| crystal | space group | case | method | remark | result |
|---|---|---|---|---|---|
| amorphous In-Zn oxide (In:Zn = 1:5) | - | Zn atom (bonded to 4 O; 2.83 Å from the defect) at an O vacancy holding one H (charge +1; as H on metal; the missing O was bonded to 2 In and 1 Zn; nearest metals Zn at 2.0 Å, In at 2.1 Å, In at 2.5 Å, Zn at 2.8 Å and Zn at 3.2 Å) | r2SCAN | not checked against measurements; a learned potential made the glass; without the cell's charged background, about 0.2 eV higher per unit of positive charge; with the core hole its sign may differ | initial-state contribution to the Zn 1s binding energy shift from the average over Zn atoms in the defect-free film -0.04 eV; Zn 1s BE shift (initial state only, same atom, defective minus pristine) 0.09 eV |
| 4H-SiC | - | As_Si-H_i associate, h configuration on the Si sublattice, M(q = +2) = 0 μ_B, M(q = +1) = 1 μ_B, with the q = +1 state metastable | HSE06 | one charge is never the lowest (negative U); the pair isn't bound at some charges; one vibration describes it poorly; from an extrapolated curve; such barriers missed their lab check, and real ones can be far lower | classical thermal barrier for electron capture from the 1D configuration-coordinate model, starting charge state +2 0.03 eV; Marcus barrier for electron capture in charge state +2 0.09 eV; Marcus barrier for valence-band hole capture by the +1 charge state 0.00 eV |
| wurtzite AlN | P63mc | Li_Al-Zn_Al associate, charge -1, spin 1, about Cs symmetry, nucleus: Al with 4 N at 1.86 to 1.91 Å, 4.63 Å from the atom with the most spin, mean of 4 alike | PBEsol on HSE06 geometries | the isotropic part lacks core polarization | ²⁷Al Fermi contact coupling A_iso -10.7 MHz; ²⁷Al anisotropic hyperfine constant b (A∥ = a + 2b) 0.48 MHz |
| gaseous SnH2Ph | - | name: dihydrido(phenyl)tin | binary-encounter-Bethe (BEB) theory on G0W0 levels//ωB97X-D3(BJ) | this method missed its lab check | σ_max (total electron-impact ionization) 19.4 Å² |
| CuAl2 | I4/mcm | free-standing (101) slab, 1.12 nm thick,, 18 atomic layers, Al termination top and bottom, bulk-truncated d_12(Al–Cu) = 0.34 Å, ordered O adatoms (4.3 nm⁻²) on the top face only | PBEsol on rescaled r2SCAN geometries | not checked against measurements; for the clean film: partly reconstructed from the ideal cut | E_ads per O atom (vs. ½ O2, negative = exothermic, ZPE excluded) -3.61 eV |
| adsorbed SiH2I2 → adsorbed SiH2I + adsorbed I on Ni/Si-terminated NiSi(111) bearing 1.9 Me-amd ligands per nm² | - | 1.54 nm² cell, Me-amd: N,N'-dimethylacetamidinate | r2SCAN+rVV10//rev-vdW-DF2 | the same calculation in rev-vdW-DF2 missed its lab check on clean surfaces' barriers; the saddle has no imaginary mode on a rigid slab; the layer rearranges into a higher form than its reference, and a lower one may exist; the search may have missed a lower arrangement of the layer; the barrier may be too low, as DFT didn't follow the whole path | E_a,app (from the gas-phase reactant) -0.72 eV |
| CoSi2 | Fm-3m | Cd_Si, chemical potentials bounded by the elemental phases or spontaneous vacancy formation, competing compounds not considered | r2SCAN | not checked against measurements | defect formation energy of dissolved Cd, Co-rich chemical potentials, bulk Cd reference 2.11 eV; defect formation energy of dissolved Cd, Si-rich chemical potentials, bulk Cd reference 2.72 eV |
| rutile (TiO2) | - | Mo_Ti, charge state +2 | r2SCAN | such values missed their lab check, which had only other elements | mean initial-state Ti 2p binding energy shift of 2 atoms at 3.0 Å from the defect centre, relative to the pristine crystal 0.04 eV; defect-induced change in the 2p binding energy of one titanium atom 3.6 Å from the center of the defect (initial-state model, relative to the perfect crystal) -0.11 eV |
| amorphous In-Ga-Zn-O (In:Ga:Zn = 1:4:1) | - | O atom (bonded to 1 In and 2 Ga; to 2 In and 1 Ga without the defect; 2.58 Å from the defect) at an O vacancy holding two H (charge 0; as two H on metals; the missing O was bonded to 3 Ga; nearest metals Ga at 2.1 Å, Ga at 2.3 Å, Ga at 2.9 Å, Zn at 3.0 Å and Ga at 3.2 Å) | HSE06 on r2SCAN geometries | such values missed their lab check; a learned potential made the glass; includes a lasting rearrangement of the glass | electric quadrupole coupling constant C_Q of the O-17 nucleus 3.58 MHz |
| amorphous Ga2O3 | - | O atom (bonded to 3 Ga; 3.50 Å from the defect) at an O vacancy with one H 3.0 Å away (charge -1; as H on metal; the missing O was bonded to 3 Ga; the metals nearest to the vacant site are Ga at 1.0 Å, Ga at 1.8 Å, Ga at 2.5 Å, Ga at 3.0 Å and Ga at 3.2 Å) | HSE06 on r2SCAN geometries | such values missed their lab check; a learned potential made the glass; metals trap two of the electrons; includes a lasting rearrangement of the glass | electric quadrupole coupling constant C_Q of the O-17 nucleus 6.68 MHz |
| uncovered (0001) face of ruthenium | - | band of the rock of CH2 bonded to C and two Ru (mixed with the twist of CH2 bonded to C and two Ru; wag of CH2 bonded to C and two Ru; the 2nd highest in wavenumber of 3 such; one mode per cell) at the reacting site after the step Et* → CH2=CH2* + H* (earlier: Et is adsorbed alone), 1.0 nm² per periodic cell | r2SCAN+rVV10 | such values missed their lab check in r2SCAN+rVV10; the product may have lower forms | harmonic frequency 784 1/cm; harmonic frequency of the deuterated isotopologue (D replacing H) 585 1/cm |
| solid Re(C5H4I)(CO)3 (C5H4I has SMILES Ic1cc[cH-]c1) | - | molecular solid, SG P212121, 4 f.u./primitive cell | rev-vdW-DF2 | this method missed its lab check on differences between like compounds | ΔZPE of sublimation -2.3 kJ mol⁻¹ |